{"compound": "antiferroelectric sodium cyanide", "space_group": "Pmmn", "method": "r2SCAN, for its lowest face", "specific surface energy [J/m²]": 0.15, "ionisation energy (IE) for this crystal face [eV]": 7.06}